Simulation summary

formula & symmetry & method & r²SCAN band gap including spin–orbit coupling [eV] \\
\hline
orthorhombic BiAgK$_2$ & Cmcm, no. 63 & r²SCAN with spin-orbit coupling & 1.06 \\
tetragonal Sn$_3$Li$_7$Te$_3$I$_7$ & P4/mmm, no. 123 & r²SCAN with spin-orbit coupling & 0.12 \\